First-principles data

With WC, we obtain for CsCl-type ZrRu (-1.5% equibiaxial strain in (001)) a density of states within about 0.2 eV of the Fermi energy of 0.310 states/eV per atom, an E(ε) − E(0) of 9.069 meV per atom and a mean biaxial stress (tension positive) of -5.836 GPa.

Calculations on tetragonal LaMgBN (P4/nmm) with GGA-PBE yield a density of states within about 0.2 eV of the Fermi energy of 0.342 states/eV per atom.